Computed values

triclinic As1 F12 Ga1 Mn1 [P1, no. 1] | r²SCAN+U+rVV10 | sliding barrier ΔE_slide: 0.85 meV/Å^2 | interlayer sliding barrier (at the harder gap if there are two): 0.88 meV/Å^2